Relaxed structures from a DFT study of one impact of a neutral 25 eV Cl atom on Si(100)-(2×1), with one Br on each dimer atom; incident along the normal, on a line that passes 0.93 Å from Br 2.1 Å above the top and 0.70 Å from Si at the top

They can include metastable forms, forms that only their symmetry keeps from distorting, and reference structures, such as a clean host or a free molecule. Many lattices were held, and may come from another functional. Learned potentials proposed many of the starting structures, and made any amorphous part.

A slab after an impact (15 Br, 1 Cl, 32 H and 144 Si atoms), relaxed in r2SCAN with the first 64 atoms held:
192
Lattice="10.8715 10.8715 0 -10.8715 10.8715 0 0 0 27.7" pbc="T T F"
H 0.806 0.806 2.004
H 1.912 1.912 2.004
H -1.914 3.522 2
H 3.524 3.524 2.004
H -0.804 4.632 2
H 4.63 4.63 2.004
H -4.63 6.241 2.004
H 0.804 6.24 2
H 6.242 6.242 2.004
H -3.524 7.348 2.004
H 1.914 7.349 2
H 7.348 7.348 2.004
H -7.35 8.958 2
H -1.912 8.959 2.004
H 3.522 8.958 2
H 8.959 8.959 2.004
H -6.24 10.067 2
H -0.806 10.066 2.004
H 4.632 10.067 2
H 10.066 10.066 2.004
H -4.632 11.676 2
H 0.806 11.677 2.004
H 6.24 11.676 2
H -3.522 12.785 2
H 1.912 12.784 2.004
H 7.349 12.785 2
H -1.914 14.394 2
H 3.524 14.395 2.004
H -0.804 15.503 2
H 4.63 15.502 2.004
H 0.804 17.111 2
H 1.914 18.221 2
Si 0 0 2.927
Si -2.718 2.718 2.927
Si 2.718 2.718 2.927
Si -5.436 5.436 2.927
Si 0 5.436 2.927
Si 5.436 5.436 2.927
Si -8.154 8.154 2.927
Si -2.718 8.154 2.927
Si 2.718 8.154 2.927
Si 8.154 8.154 2.927
Si -5.436 10.872 2.927
Si 0 10.872 2.927
Si 5.436 10.872 2.927
Si -2.718 13.589 2.927
Si 2.718 13.589 2.927
Si 0 16.307 2.927
Si -1.359 1.359 4.286
Si -4.077 4.077 4.286
Si 1.359 4.077 4.286
Si -6.795 6.795 4.286
Si -1.359 6.795 4.286
Si 4.077 6.795 4.286
Si -9.513 9.513 4.286
Si -4.077 9.513 4.286
Si 1.359 9.513 4.286
Si 6.795 9.513 4.286
Si -6.795 12.231 4.286
Si -1.359 12.231 4.286
Si 4.077 12.231 4.286
Si -4.077 14.948 4.286
Si 1.359 14.948 4.286
Si -1.359 17.666 4.286
Si -2.708 5.426 5.632
Si 0.001 8.156 5.628
Si 5.438 8.152 5.65
Si -8.15 10.869 5.623
Si -2.721 10.871 5.644
Si 2.722 10.872 5.623
Si -5.446 13.595 5.614
Si 0.001 13.589 5.647
Si 5.435 13.588 5.626
Si -2.722 16.313 5.62
Si 2.717 16.313 5.643
Si -0.006 19.038 5.612
Si 0.004 2.714 5.654
Si 2.717 5.437 5.652
Si -5.418 8.136 5.653
Si 8.153 10.874 5.652
Si -1.363 4.083 7.008
Si -4.041 6.759 7.013
Si 1.341 6.806 7
Si -6.794 9.517 6.966
Si -1.356 9.492 6.987
Si 4.064 9.524 6.99
Si -9.494 12.214 6.992
Si -4.112 12.24 6.964
Si 1.378 12.213 6.988
Si 6.782 12.248 6.998
Si -6.782 14.936 6.992
Si 4.099 14.947 6.983
Si -1.379 14.966 6.974
Si -4.066 17.65 6.998
Si 1.347 17.704 6.962
Si -1.342 20.376 6.992
Si -8.151 8.167 8.315
Si -5.451 10.872 8.324
Si -0.002 10.864 8.33
Si 5.41 10.888 8.346
Si -8.113 13.551 8.347
Si -2.773 13.619 8.296
Si 2.725 13.6 8.325
Si -0.035 16.37 8.296
Si -2.692 19.003 8.345
Si -0.013 5.453 8.372
Si -2.669 8.114 8.37
Si 2.7 8.178 8.351
Si -10.829 10.833 8.352
Si 8.134 13.602 8.367
Si -5.407 16.274 8.356
Si 5.479 16.251 8.369
Si 1.385 4.066 9.631
Si -6.774 6.792 9.604
Si 4.065 6.777 9.635
Si -4.067 9.501 9.608
Si 6.814 9.526 9.635
Si -1.415 12.25 9.579
Si 9.525 12.212 9.632
Si 1.335 15.012 9.579
Si 4.104 12.283 9.749
Si -1.33 6.778 9.828
Si -9.458 9.502 9.756
Si 1.299 9.468 9.763
Si -6.786 12.193 9.757
Si -4.081 14.923 9.779
Si 6.819 14.919 9.835
Si -1.353 17.675 9.776
Si -0.227 13.817 10.819
Si 0.021 2.701 10.941
Si 5.465 8.128 10.924
Si -5.431 8.155 10.931
Si -2.735 10.883 10.922
Si 2.366 11.213 10.895
Si 2.725 16.316 10.917
Si 2.757 5.402 10.982
Si 8.189 10.837 10.978
Si -5.391 13.494 11.144
Si 0.073 19.004 11.125
Si -2.711 5.44 11.227
Si -8.097 10.821 11.173
Si 5.452 13.544 11.242
Si -2.738 16.32 11.152
Si 0.016 8.141 11.259
Si 1.016 12.547 12.232
Si 1.331 1.382 12.384
Si -1.263 3.994 12.432
Si -4.137 6.897 12.437
Si -6.601 9.497 12.439
Si -1.478 9.575 12.408
Si -4.082 12.031 12.448
Si -6.801 14.898 12.379
Si 4.014 15.025 12.401
Si 1.46 17.612 12.426
Si -1.306 20.412 12.386
Si 1.49 6.691 12.497
Si 6.752 6.829 12.452
Si 6.884 12.075 12.496
Si -1.392 14.955 12.498
Si 4.634 8.956 12.896
Br 3.033 10.63 13.089
Si -0.574 11.41 13.526
Si 2.174 14.124 13.526
Si -0.459 0.492 13.614
Si -2.181 2.194 13.629
Si 2.274 3.142 13.601
Si -5.94 5.954 13.608
Si -7.607 7.706 13.583
Si -3.334 8.775 13.639
Si -2.309 13.065 13.599
Si 0.497 15.833 13.632
Si 0.559 4.858 13.656
Si 5.059 5.684 13.692
Si 7.927 8.502 13.672
Si 3.342 7.294 13.867
Si 6.318 10.209 13.882
Si -5.04 10.461 13.94
Cl 0.097 10.918 15.41
Br 2.767 13.413 15.549
Br -2.567 8.112 15.648
Br -7.963 13.4 15.642
Br -2.709 2.723 15.724
Br -8.088 8.257 15.689
Br 10.861 10.869 15.731
Br -5.148 16.022 15.734
Br 5.416 16.29 15.714
Br -2.338 18.678 15.684
Br 0.094 5.294 15.785
Br -2.708 13.358 15.778
Br 0.183 16.171 15.805
Br 2.844 7.926 15.937
Br 5.759 10.671 15.979
